DFT results

ordered Ba0.5Sr0.5Ag2GeSi (Amm2), (001) biaxial strain, ε∥ = +4.5%, ε⊥ = 0 by PBEsol -> electronic DOS in a window of about ±0.2 eV centered on the Fermi energy 0.361 states/eV per atom, strain energy Es 37.92 meV atom⁻¹, ⟨σ∥⟩ (tension positive) 5.772 GPa
NiIn2 (Fm-3m) by MS1 -> cell volume per atom 19.4 Å³/atom